- Mo_Ni substitutional defect at the Σ11 (113) symmetric [11̄0]-tilt grain boundary in fluorite NiSi₂, one impurity atom per 0.72 nm²: RPBE (remark: not checked against measurements) impurity segregation energy at the most favourable site with respect to a substitutional lattice site in bulk NiSi₂ (negative = exothermic) -0.75 eV
- As on a Si site at the Si-terminated NiSi₂(111)/Ti-terminated TiN(111) coincidence interface, solute on the most compressed Si site, one per 0.88 nm², 7:12 cell match, 10.9° rotation, TiN strain -2.8% and -2.8%: DFT-r2SCAN (remark: not checked against measurements; an idealized interface, with no sites tried inside the TiN) impurity segregation energy with respect to a substitutional lattice site in bulk NiSi₂ (negative if bound) 0.17 eV